Compound & Space group & Case & Theory & Remark & Result \\
\hline
ordered Hf$_{0.5}$Zr$_{0.5}$O$_{2}$ & Pc & $\mathrm{V_{Hf}}$ center, μ$_{tot}$(q = -3) = 1 μB, μ$_{tot}$(q = -4) = 0 μB & DD-r2SCAN + one-dimensional multiphonon theory with HSE06 coupling & one charge is never the lowest (negative U); the carrier changes its orbital on the way; the host also self-traps holes; from an extrapolated curve; near or past the s-wave limit, so it only shows fast capture; such values missed their lab check badly, and real capture can be far faster & direct multiphonon capture cross-section at 300 K (hole capture at charge -4) 2.2e-14 cm² \\
diamond cubic Si & Fd-3m & nearest-neighbor $\mathrm{Al_{Si}}$–$\mathrm{Ga_{Si}}$ pair, μ$_{tot}$(q = -1) = 1 μB, μ$_{tot}$(q = -2) = 0 μB & r2SCAN + one-dimensional multiphonon theory with HSE06 coupling & the pair isn't bound at some charges; from an extrapolated curve; other routes probably dominate; such values missed their lab check badly, and real capture can be far faster & direct multiphonon capture cross-section at 300 K (hole capture at charge -2) 1.3e-19 cm² \\
monoclinic ZrO2 & P21/c & interstitial O, net spin 1 μB at charge -1 and 0 μB at charge -2 & HSE06 + one-dimensional multiphonon theory & one charge is never the lowest (negative U); the host also self-traps holes; from an extrapolated curve; near or past the s-wave limit, so it only shows fast capture; such values missed their lab check badly, and real capture can be far faster & direct multiphonon capture cross-section at 300 K (hole capture at charge -2) 1.1e-14 cm²; direct multiphonon capture cross-section at 150 K (hole capture at charge -2) 1.4e-14 cm²; direct multiphonon capture cross-section at 450 K (hole capture at charge -2) 9.9e-15 cm²; direct multiphonon capture coefficient at 300 K (hole capture at charge -2) 6.9e-08 cm³/s; activation energy of the capture cross-section near 300 K (hole capture at charge -2) -0.01 eV \\
InGaZnO4 & P2/m & interstitial O next to interstitial O, with its cations ordered, net spin 1 μB at charge +1 and 0 μB at charge 0 & HSE06 + one-dimensional multiphonon theory & one charge is never the lowest (negative U); the pair isn't bound at some charges; one vibration describes it poorly; other routes probably dominate; such values missed their lab check badly, and real capture can be far faster & direct multiphonon capture cross-section at 300 K (electron capture at charge +1) 8.3e-17 cm²; direct multiphonon capture cross-section at 150 K (electron capture at charge +1) 6.2e-17 cm²; direct multiphonon capture cross-section at 450 K (electron capture at charge +1) 1.1e-16 cm²; direct multiphonon capture coefficient at 300 K (electron capture at charge +1) 1.9e-09 cm³/s; activation energy of the capture cross-section near 300 K (electron capture at charge +1) 0.02 eV \\
wurtzite ZnO & - & nearest-neighbor $\mathrm{In_{Zn}}$–$\mathrm{V_{O}}$ pair, total magnetization (μB): 0 for q = +3, 1 for q = +2, metastable minimum for q = +3 & HSE06 + one-dimensional multiphonon theory & one charge is never the lowest (negative U); the pair isn't bound at some charges; one vibration describes it poorly; the repulsion is overstated; such values missed their lab check badly, and real capture can be far faster & direct multiphonon capture cross-section at 300 K (hole capture at charge +2) 4.1e-22 cm²; direct multiphonon capture cross-section at 150 K (hole capture at charge +2) 1.1e-24 cm²; direct multiphonon capture cross-section at 450 K (hole capture at charge +2) 5.3e-21 cm²; direct multiphonon capture coefficient at 300 K (hole capture at charge +2) 3.6e-15 cm³/s; activation energy of the capture cross-section near 300 K (hole capture at charge +2) 0.18 eV \\
baddeleyite-type HfO$_{2}$ & - & nearest-neighbor $\mathrm{H_{i}}$–$\mathrm{O_{i}}$ pair, total magnetization (μB): 1 for q = -2, 0 for q = -3, metastable minimum for q = -2 & r2SCAN + one-dimensional multiphonon theory with HSE06 coupling & one charge is never the lowest (negative U); the pair isn't bound at some charges; the host also self-traps holes; other routes probably dominate; such values missed their lab check badly, and real capture can be far faster & direct multiphonon capture cross-section at 300 K (hole capture at charge -3) 9.2e-16 cm² \\
ZrSiO4 & I41/amd & vacancy of Si, net spin 2 μB at charge 0 and 1 μB at charge -1 & HISS + one-dimensional multiphonon theory with HSE06 coupling & the same atoms are lower as another defect; from an extrapolated curve; other routes probably dominate; such values missed their lab check badly, and real capture can be far faster & direct multiphonon capture cross-section at 300 K (hole capture at charge -1) 3e-17 cm² \\
anatase TiO$_{2}$ & I4$_{1}$/amd & vanadium atom occupying a titanium lattice site, μ$_{tot}$(q = +2) = 1 μB, μ$_{tot}$(q = +1) = 0 μB & HISS + one-dimensional multiphonon theory with HSE06 coupling & the same atoms are lower as another defect; other routes probably dominate; such values missed their lab check badly, and real capture can be far faster & direct multiphonon capture cross-section at 300 K (electron capture at charge +2) 5.1e-19 cm² \\
4H-SiC & - & nearest-neighbor $\mathrm{Si_{C}}$–$\mathrm{V_{C}}$ pair, C(k) and C(k) sites, total magnetization 0 μ_B (q = +2) and 1 μ_B (q = +1) & HISS + one-dimensional multiphonon theory with HSE06 coupling & such values missed their lab check badly, and real capture can be far faster & direct multiphonon capture cross-section at 300 K (hole capture at charge +1) 2.5e-20 cm² \\
c-BAs & - & $\mathrm{Mn_{B}}$ center, μ$_{tot}$(q = 0) = 4 μB, μ$_{tot}$(q = -1) = 5 μB & HISS + one-dimensional multiphonon theory with HSE06 coupling & from an extrapolated curve; other routes probably dominate; such values missed their lab check badly, and real capture can be far faster & direct multiphonon capture cross-section at 300 K (hole capture at charge -1) 6.4e-18 cm² \\
sapphire (Al$_{2}$O$_{3}$) & - & nearest-neighbor $\mathrm{Mg_{Al}}$–$\mathrm{H_{i}}$ pair, total magnetization (μB): 1 for q = -1, 0 for q = -2, metastable minimum for q = -1 & r2SCAN + one-dimensional multiphonon theory with HSE06 coupling & one charge is never the lowest (negative U); the pair isn't bound at some charges; from an extrapolated curve; other routes probably dominate; depends on where the coupling is taken; such values missed their lab check badly, and real capture can be far faster & direct multiphonon capture cross-section at 300 K (hole capture at charge -2) 1.5e-19 cm² \\
ZnTe & F-43m & vacancy of Zn, net spin 1 μB at charge -1 and 0 μB at charge -2 & HSE06 + one-dimensional multiphonon theory & from an extrapolated curve; other routes probably dominate; such values missed their lab check badly, and real capture can be far faster & direct multiphonon capture cross-section at 300 K (hole capture at charge -2) 1.8e-16 cm²; direct multiphonon capture cross-section at 150 K (hole capture at charge -2) 3.1e-18 cm²; direct multiphonon capture cross-section at 450 K (hole capture at charge -2) 1.7e-15 cm²; direct multiphonon capture coefficient at 300 K (hole capture at charge -2) 2.5e-09 cm³/s; activation energy of the capture cross-section near 300 K (hole capture at charge -2) 0.16 eV \\
hexagonal GaN & - & nearest-neighbor $\mathrm{F_{N}}$–$\mathrm{Mn_{Ga}}$ pair, μ$_{tot}$(q = 0) = 4 μB, μ$_{tot}$(q = -1) = 5 μB & DD-r2SCAN + one-dimensional multiphonon theory with HSE06 coupling & one charge is never the lowest (negative U); may be a broken-symmetry spin state; it has rearranged away from the named sites; such values missed their lab check badly, and real capture can be far faster & direct multiphonon capture cross-section at 300 K (electron capture at charge 0) 1.1e-14 cm² \\
cubic C & Fd-3m & nearest-neighbor $\mathrm{Al_{C}}$–$\mathrm{V_{C}}$ pair, μ$_{tot}$(q = +1) = 0 μB, μ$_{tot}$(q = 0) = 1 μB & r2SCAN + one-dimensional multiphonon theory with HSE06 coupling & the carrier changes its orbital on the way; a real capture probably passes through an excited state; other routes probably dominate; such values missed their lab check badly, and real capture can be far faster & direct multiphonon capture cross-section at 300 K (hole capture at charge 0) 1.2e-15 cm² \\
wurtzite AlN & P6$_{3}$mc & nearest-neighbor $\mathrm{Mg_{Al}}$–$\mathrm{H_{i}}$ pair, μ$_{tot}$(q = -1) = 1 μB, μ$_{tot}$(q = -2) = 0 μB & DD-r2SCAN + one-dimensional multiphonon theory with HSE06 coupling & one charge is never the lowest (negative U); the pair isn't bound at some charges; from an extrapolated curve; other routes probably dominate; depends on where the coupling is taken; such values missed their lab check badly, and real capture can be far faster & direct multiphonon capture cross-section at 300 K (hole capture at charge -2) 1.8e-23 cm² \\
zinc-blende InP & F-43m & Ta on In's site, net spin 1 μB at charge +1 and 2 μB at charge 0 & DD-r2SCAN + one-dimensional multiphonon theory with HSE06 coupling & other routes probably dominate; depends on where the coupling is taken; such values missed their lab check badly, and real capture can be far faster & direct multiphonon capture cross-section at 300 K (electron capture at charge +1) 1.5e-22 cm² \\